Formula & Case & Method & Remark & Result \\
\hline
aqueous equilibrium [Co(NO3)2(H2O)3] + NO3⁻ ⇌ [Co(NO3)3(H2O)3]⁻ & ligand, in any protonation state: nitrate & PBE0-D3(BJ)/SMD//B3LYP-D4 with no outer waters & the same calculation in ωB97M-V/SMD missed its lab check; the method's mean absolute error on like measurements is 10.0 log units & log K for binding at 25 °C -0.1 \\
a-Ta$_2$O$_5$ (4.7 OH/nm²) & N atom (in C6H16HfN2; bonded to 2 C and Hf; one of 2 alike) of the adsorbed product of the step O-H* + O-Hf(NEtMe)3* → (O)2Hf(NEtMe)2* + HNEtMe (earlier: Hf(NEtMe)4 binds at O-H and loses NEtMe as HNEtMe), surface coverage 0.79 nm⁻² & PBEsol ΔSCF on r2SCAN+rVV10 geometries & not checked against measurements; one small patch, and a learned potential made the glass; the surface is metastable, as it has a lower form; the product may have lower forms & N 1s core-electron binding energy (CEBE) relative to that of N with 2 C and one Hf as bonded neighbors in the free TEMAH molecule -0.35 eV \\